optB88-vdW//rev-vdW-DF2 gives the reaction Ir(CH2CHCHCH2)(Cp)* → Ir(CH2CHCCH2)(Cp)* + H* on Ir(211) precovered with 1.6 (Cp) per nm² (1.82 nm² cell) (remark: the same calculation in rev-vdW-DF2 missed its lab check on clean surfaces' barriers; the clean surface was searched harder than the layer; it binds differently on the clean surface) a transition-state energy relative to that on the clean surface, both referenced to the gas phase of 1.11 eV.
HSE06 (partly with r²SCAN force constants) + T-matrix and Boltzmann transport gives a gold-on-zinc substitution (Au(Zn)) in ZnO (zinc oxide) (orientationally averaged, 1×10²⁰ cm⁻³ defects in the +1 charge state, Au displaced from the lattice site on relaxation, without phonon–carrier scattering) (remark: the same calculation in r2SCAN missed its lab check on dopants that give free carriers) a lattice thermal conductivity at room temperature with defect scattering from the mass difference only of 33.2 W m-1 K-1.
DFT (PBEsol) predicts that interstitial Co in HfO2 (Pca21) (in the lowest form on its migration path) (remark: not checked against measurements) has a relaxation volume in charge state 0 of 8.2 Å^3.
ωB97M-V/C-PCM//B3LYP-D4 gives Si–Si bond oxidation by H2O2 in the presence of HCl in water (SiH(SiH3)F-SiH3 cluster model of Si) (stepwise oxidation by 1 molar preassociated etchant with 3 added explicit waters) (remark: this method missed its lab check) a ΔGRC relative to isolated reactants (T = 25 °C) of 16.4 kJ mol⁻¹, a G_rel of the intermediate (adduct, 25 °C, separated reactants as reference) of 75.2 kJ mol⁻¹, a Gibbs energy of the second transition state relative to the separated reactants (2 Si-O bonds form, Si-Si breaks, O-O breaks and H transfer, 25 °C) of 108.7 kJ/mol and a product-complex free energy at 25 °C, referenced to the free reactants of -516.5 kJ mol⁻¹.
r2SCAN meta-GGA gives an O atom (bonded to 3 In at 2.05 to 2.20 Å) in amorphous ternary oxide containing indium and zinc in a mole ratio of 5 to 1 (defect-free quenched configuration #5) (remark: such values missed their lab check; a learned potential made the glass) an electric quadrupole coupling constant C_Q of the O-17 nucleus of 4.73 MHz and an EFG asymmetry parameter η of 0.27.
HSE06-D3(BJ) on r²SCAN+rVV10 geometries predicts that one Si atom on free-standing graphene with a four-atom hole (one C and its three neighbours) (remark: r2SCAN+rVV10 missed the one such barrier measured; bonds of the sheet break open; partly strain, at r2SCAN+rVV10's lattice constant) has a relative energy ΔE at the permeation TS (vs. free atom) of -3.74 eV and an energy at the highest point of the path through the sheet, relative to an adatom on the pristine sheet of -3.21 eV.
r²SCAN molecular dynamics predicts that the recoil ejection of Ru from the surface of initially clean Ru(0001) with 1.3 O atoms added per nm² (0 K, 0.76 nm² cell, one trajectory: Ru kicked outward along the normal with 9.393 eV, 9 Ru-Ru and 1 Ru-O bonds to the surface, 1.09 Å below the topmost atom) has a m(Ru) within the atomic spheres at t = 13.97 fs of 0.00 μ_B, a m(Ru) within the atomic spheres at t = 25.96 fs of 2.12 μ_B, a m(Ru) within the atomic spheres at t = 41.66 fs of 2.73 μ_B, a m(Ru) within the atomic spheres at t = 59.2 fs of 2.93 μ_B, a m(Ru) within the atomic spheres at t = 77.2 fs of 3.01 μ_B and a m(Ru) within the atomic spheres at t = 101.2 fs of 3.04 μ_B.
G0W0@ωB97X-D3(BJ)//ωB97X-D3(BJ) predicts that gaseous Ru(allyl)Br(CO) (name: (allyl)bromo(carbonyl)ruthenium) (remark: not checked against measurements) has a binding energy of the occupied level numbered 13 from the HOMO, degenerate sets counted once of 15.9 eV, a binding energy of the occupied level numbered 14 from the HOMO, degenerate sets counted once of 17.4 eV, a binding energy of the occupied level numbered 15 from the HOMO, degenerate sets counted once of 18.9 eV, a binding energy of the occupied level numbered 16 from the HOMO, degenerate sets counted once of 19.7 eV, a binding energy of the occupied level numbered 17 from the HOMO, degenerate sets counted once of 22.7 eV and a binding energy of the occupied level numbered 18 from the HOMO, degenerate sets counted once of 22.8 eV.